Calculated properties

- homogeneous gas-phase protolytic reaction between MoO<sub>2</sub>Cl<sub>2</sub> and PH<sub>3</sub> producing MoO<sub>2</sub>(PH<sub>2</sub>)Cl and HCl: ωB97X-D3(BJ) distance between the newly bonded Mo and P atoms in the first product 2.43 Å, Mayer bond order of the first product's new molybdenum–phosphorus bond 1.04, Mo Hirshfeld charge (first product) 0.82 e, H-Cl distance (new bond, second product) 1.28 Å, MBO(H–Cl) for the new bond in the second product 0.99
- an O vacancy near the interface of amorphous HfO2 on amorphous Al2O3, 5.0 Å into the amorphous Al2O3 from interface 1: TASK (remark: one site in one model; shallow levels aren't counted; includes a wider rearrangement of the stack; a lower state of another sort isn't counted; a lower structure may be missing) equilibrium charge state for E<sub>F</sub> = E<sub>VBM</sub> of a-HfO<sub>2</sub> 2 e, stable defect charge for the Fermi level at the bottom of the conduction band of amorphous HfO<sub>2</sub> 0.00 e
- diffusion of Re along the (10-12)[1-210] symmetric tilt GB in hcp Ru: r2SCAN meta-GGA (remark: this method missed its lab check) E<sub>m</sub> of the Re–vacancy complex on Ru sites, ∥ [1-210] 2.28 eV, E<sub>m</sub> of the Re–vacancy complex on Ru sites, ∥ [10-1-1] 2.71 eV
- Si,Ti-codoped polar orthorhombic ZrO<sub>2</sub> (Pca2₁) with 3.12% Si and 3.12% Ti on the cation sites, at zero stress, single quasirandom Zr<sub>30</sub>SiTiO<sub>64</sub> supercell without domain walls, tensor axes: 1 long axis, 3 along P (P = 0 in fluorite): r²SCAN+rVV10 (remark: the polar phase is strongly distorted) C33 (clamped-ion) 453 GPa
- amorphous In-Zn-O with In:Zn = 1:2, H atom (neighbours Zn at 1.65 Å (which has 4 O), Zn at 1.67 Å (3 O); nearest O at 2.67 and 2.73 Å) at an O vacancy holding one H (charge -1; as H on metal; the missing O was bonded to 4 Zn; nearest metals Zn at 1.7 Å, Zn at 1.8 Å, Zn at 2.3 Å, Zn at 3.2 Å and Zn at 3.4 Å): r2SCAN meta-GGA (remark: such values missed their lab check, which had only other elements; a learned potential made the glass; it may ionize in a larger cell; metals trap two of the electrons, and in HSE06 such forms are almost never as stable as charge +1; includes a lasting rearrangement of the glass) ²H NMR quadrupolar coupling parameter C_Q 0.084 MHz, η (EFG) 0.08
- oxygen vacancy near the a-SiO<sub>2</sub>/a-InGaZnO<sub>4</sub> interface (model 2), 5.7 Å into the a-SiO<sub>2</sub> from interface 2: TASK (remark: one site in one model; shallow levels aren't counted; includes a wider rearrangement of the stack) stable defect charge from VBM to CBM of amorphous InGaZnO<sub>4</sub> 2 e
- β-Si<sub>3</sub>N<sub>4</sub>(0001) functionalized with NH<sub>2</sub> at 6.0/nm² and NH at 6.0/nm², band of the Si-N stretch of NH2 bonded to Si (3 modes per cell) at the reacting site after the step N-H* + HfBr4 → N-HfBr3* + HBr, cell area 1.5 nm²: DFT (PBEsol) (remark: the product may have lower forms) mean bond length ⟨r⟩ of the stretching bonds 1.734 Å
- sapphire (aluminum oxide), point defect Si<sub>i</sub>, charge state +4: PBEsol (partly with r²SCAN force constants) + T-matrix (remark: not checked against measurements; the defect's scattering is probably a little low; a charged defect's resonance can depend on the cell's size) lowest frequency of resonant phonon scattering, identified from phase shifts, sharp or broad 6.0 THz
- interstitial Mo atom in normal-density a-SiO<sub>2</sub> generated by bond switching, charge state +3, ground-state site in each structural model, averaged over models: r2SCAN meta-GGA (remark: the glass is a bond-switching model) Q<sub>B</sub>(Mo) 1.98 e, net magnetic moment (spin) 3 Bohr magnetons
- clausthalite (lead selenide), point defect Si<sub>Se</sub>: HSE06 hybrid DFT (remark: this charge state isn't settled) nearest-neighbour distance d<sub>NN</sub> of Si (neighbour: Se), charge +4 2.39 Å, Si dopant offset from the lattice site at q = +4 2.56 Å, nearest-neighbour distance d<sub>NN</sub> of Si (neighbour: Pb), charge -2 2.84 Å, Si dopant offset from the lattice site at q = -2 0.01 Å
- Si(100)-2×1 fully terminated by H–Si–Si–H dimers, reaction Si-H* + Y(MeCp)3 → Si-Y(MeCp)2* + MeCpH (ligand exchange on a hydrogen-ended surface), 1.18 nm² supercell: HSE06-D3(BJ)//r²SCAN+rVV10 (remark: not checked against measurements) initial-state adsorption energy ΔE<sub>ads</sub> (negative if energetically favourable) -0.79 eV, ΔE<sub>rxn</sub> (separated reactants → separated products) 0.58 eV, ΔE from infinitely separated reactants to infinitely separated products for the best of the sites tested 0.16 eV, relative energy of the adsorbed product state before desorption (separated reactants = 0) 0.20 eV, gaseous product desorption energy 0.37 eV
- bare Rh(111) surface, surface Rh atom (bonded to 9 Rh, and to O of the adsorbate; 0.1 Å above the adsorbate-free surface's top heavy atom) beside intact adsorbed WOCl4, adsorbed at a surface density of 1.01 × 10¹⁴ per cm²: PBEsol ΔSCF on r²SCAN+rVV10 geometries (remark: its lab check passed, but had no case like this; partly dissociated, with a bond stretched by over 18%; at best metastable, as a reacted form is lower) Rh 3d5/2 binding energy (referenced to the Fermi level, calibrated to one measured line) 307.05 eV, Rh 3d5/2 relative binding energy (substrate line set to zero) -0.17 eV